Calculated properties

Within Boltzmann equation in PET-OMat, on a structure that the potential relaxed and DFT didn't, Rb6Cu3MnTa2Se4S8 (space group Fddd) (temperature: 300) (remark: without scattering by spins) is found to have an average lattice thermal conductivity at 300 K from the Boltzmann transport equation with a machine-learned potential of 0.35 W/mK, a largest principal value of the lattice thermal conductivity tensor at 300 K (machine learning interatomic potential, phonon BTE) of 0.57 W/mK, a lowest principal lattice thermal conductivity (LTC) at 300 K from a phonon BTE calculation with a machine learning potential (MLP) of 0.22 W/mK, a ratio of maximum to minimum directional lattice thermal conductivity at 300 K from the Boltzmann transport equation with a machine learning interatomic potential of 2.55, an orientation-averaged phonon thermal conductivity at 300 K excluding phonon-isotope scattering (BTE with MLIP force constants) of 0.35 W/mK and a κ_L along a at 300 K (MLIP, BTE) of 0.57 W/mK.